## AgBa2Cu3 (space group Imm2)
DFT (r2SCAN) results
net magnetic moment μ: 0.00 μ_B/atom

## CsCuMgTe2 (space group I-4m2)
r2SCAN+rVV10 results
enthalpy of formation: -0.90 eV atom⁻¹

## Bi4Pb3Pd3(11-20) surface (space group R-3)
r2SCAN+rVV10 results
electron work function: 4.14 eV

## Nb9O (space group P-3m1)
DFT (r2SCAN) results
enthalpy of formation: -0.40 eV atom⁻¹

## As5GdS36Sb18 (space group P1)
r2SCAN+rVV10 results
remark: the magnetic order is undecided
net magnetic moment μ: 0.12 μ_B/atom

## AlCaO6SiY (space group Pc)
DFT (r2SCAN) results
self-trapping energy E_ST of a hole: 0.51 eV
position of the hole polaron level relative to the valence band edge: 1.61 eV

## MnRhPdIn (space group P21/m)
DFT (r2SCAN) results
B_0: 155 GPa

## Cd2O12PdPtSm4 (space group R3)
DFT (r2SCAN) results
volumetric mass density: 8.14 g/cm^3
formation energy ΔE_cp relative to the most competing phases: 73 meV atom⁻¹

## CoCuRu (space group P3m1)
DFT (r2SCAN) results
mean atomic volume: 12.2 Å3/atom

## MgMoO6Ti (space group P3)
DFT (r2SCAN) results
enthalpy of formation: -2.69 eV atom⁻¹

## CrO3Rh (space group R-3)
r2SCAN+U results
modulus of rigidity (G): 110 GPa
modulus of elasticity in tension: 287 GPa

## YPd2Si (space group Pnma)
DFT-PBEsol results
modulus of rigidity (G): 56 GPa
modulus of elasticity in tension: 149 GPa

## palmierite-type strontium orthophosphate
hybrid DFT (HSE06) results
calculated band-gap energy: 7.44 eV

## La3Lu3MoSb2 (space group P-62m)
DFT (r2SCAN) results
B_0: 58 GPa

## ordered Mg0.5Zn0.5O (space group Cmmm)
DD-r2SCANH with spin-orbit coupling results
calculated band-gap energy: 5.33 eV
measured: Mg0.5Zn0.5O (alloy): band gap 4.5 eV (film)

## C2TeZr3 (space group P63/mmc)
DFT (r2SCAN) results
remark: metallic, and in good metals electrons carry most of the heat
Debye sound velocity: 4.35 km/s
longitudinal sound velocity along the fastest direction: 6.67 km/s
lowest elastic wave velocity along any direction: 3.76 km/s
polycrystalline specific acoustic impedance ρv_L: 47.3 MRayl
κ_min (Cahill, 300 K): 1.06 W/m-K